First-principles data

Within r²SCAN+rVV10, C₁₂H₈FeN₄S₂ (space group C2/c) is found to have a calculated least direct gap of 1.29 eV.
NaBaTiNbO6 (space group F-43m) was studied in r²SCAN, where its calculated least direct gap equals 2.08 eV.
ordered Cs₀.₇₅Rb₀.₂₅H (space group I4/mmm) was studied in r²SCAN+rVV10, where its calculated least direct gap equals 2.47 eV.
Rb3Y2PuTe6 (space group C2/m) was studied in HSE, where its calculated least direct gap equals 2.11 eV.